Simulation summary

Formula, Case, Method, Remark, Segregation energy from a substitutional site in bulk Cu (negative if bound) (most stable site) [eV]
Al-doped Σ9 (114)[1-10] symmetric tilt grain boundary of fcc Cu, one solute per 1.08 nm² of boundary area, RPBE, the same calculation in r2SCAN missed its lab check, -0.03